{"compound": "4H-carborundum", "system": "interstitial tantalum, 4H polytype, charge 0, spin 1/2, about C3v symmetry, nucleus: Si with 4 C at 1.87 to 1.89 Å, 3.68 Å from the atom with the most spin, mean of 3 alike", "method": "HSE06", "remark": "the isotropic part lacks core polarization", "²⁹Si isotropic hyperfine coupling constant [MHz]": -8.82, "²⁹Si anisotropic hyperfine parameter b (with A∥ = a + 2b) [MHz]": -0.91}
{"compound": "diamond cubic elemental silicon", "system": "complex formed by interstitial chromium and a carbon substitutional, charge 0, spin 2, about Cs symmetry, nucleus: Si with 1 C at 1.91 Å and 3 Si at 2.37 to 2.42 Å, 3.8 Å from the atom with the most spin", "method": "HSE06", "remark": "the isotropic part lacks core polarization", "²⁹Si isotropic hyperfine coupling constant [MHz]": -7.67, "²⁹Si anisotropic hyperfine parameter b (with A∥ = a + 2b) [MHz]": -0.70}
{"compound": "beta-trisilicon tetranitride", "system": "silicon-site antimony, charge 0, spin 1/2, about Cs symmetry, nucleus: Si with 4 N at 1.71 to 1.74 Å, 5.89 Å from the atom with the most spin, mean of 2 alike", "method": "PBEsol on HSE06 geometries", "remark": "this charge is never the stable one; the isotropic part lacks core polarization", "²⁹Si isotropic hyperfine coupling constant [MHz]": -9.71, "²⁹Si anisotropic hyperfine parameter b (with A∥ = a + 2b) [MHz]": -0.56}
{"compound": "α-quartz SiO2", "space_group": "P3221", "system": "C on O's site next to Ge on Si's site, charge 0, spin 1, about C1 symmetry, nucleus: Si with 3 O at 1.60 to 1.62 Å and 1 C at 1.79 Å, 1.79 Å from the atom with the most spin", "method": "HSE06", "remark": "the isotropic part lacks core polarization", "²⁹Si isotropic hyperfine coupling constant [MHz]": 23.7, "²⁹Si anisotropic hyperfine parameter b (with A∥ = a + 2b) [MHz]": -1.75}
{"compound": "Si2N2O", "space_group": "Cmc21", "system": "Zn on Si's site, charge +1, spin 3/2, about C1 symmetry, nucleus: Si with 1 O at 1.61 Å and 3 N at 1.70 to 1.75 Å, 3.36 Å from the atom with the most spin, mean of 3 alike", "method": "HSE06", "remark": "not fully relaxed; the isotropic part lacks core polarization", "²⁹Si isotropic hyperfine coupling constant [MHz]": 9.30, "²⁹Si anisotropic hyperfine parameter b (with A∥ = a + 2b) [MHz]": 0.13}